Computed values

compound  space group  functional  result
orthorhombic SrMg₅Pt₂  Immm, orthorhombic  r²SCAN  states at Fermi level with spin-orbit coupling 0.53 per eV per atom
Ag4PoSe  Amm2  r²SCAN  states at Fermi level with spin-orbit coupling 0.03 per eV per atom
monoclinic MgBi₂  C2/m, monoclinic  r²SCAN+rVV10  states at Fermi level with spin-orbit coupling 0.40 per eV per atom
Ba12RhAu5  C2/m  r²SCAN+rVV10  states at Fermi level with spin-orbit coupling 0.74 per eV per atom
rhombohedral Bi₄As₃  R3̄m, rhombohedral  r²SCAN+rVV10  states at Fermi level with spin-orbit coupling 0.54 per eV per atom
orthorhombic Ag₂Cr₃TaS₈  P222₁, orthorhombic  r²SCAN  states at Fermi level with spin-orbit coupling 0.12 per eV per atom
Pd5SnSe  P4/mmm  r²SCAN  states at Fermi level with spin-orbit coupling 0.67 per eV per atom
orthorhombic Sc₃CoPt₂  Cmmm, orthorhombic  r²SCAN  states at Fermi level with spin-orbit coupling 0.42 per eV per atom; cohesive energy with spin-orbit coupling 5.49 eV/atom